Ru (0001), bare, tricarbonyl(2,3-dimethylbutadiene)ruthenium adsorbed on a full inhibitor layer of pyridine (bound by pyridine → pyridine*; 2.5 per nm²), less one molecule per cell,, cell footprint 1.57 nm² / r²SCAN+rVV10 / closest approach of the molecule's C to any surface Ru atom: 1.96 Å / Ru height of the precursor above the pristine layer's top heavy atom: 0.1 Å / total Bader charge of the adsorbed molecule: -1.54 e